Computed values

[DFT-LDA] VP2 (vanadium diphosphide) (No. 12): volume = 13.1 Å³/atom
[r2SCAN meta-GGA] GaInMg4Sb2N8 (No. 6): static dielectric constant = 9.4